Simulation summary

When the (11-20) surface of KNdO2 (R-3m) (3.6 Å film) is calculated with PBE, the largest single-site spin moment (m_max) is 2.831 μB.
When ordered Ga0.25Al0.75As (Amm2) is calculated with revPBE (remark: doubtful: it includes the strain energy of another functional's geometry), the heat of formation is -0.45 eV atom⁻¹.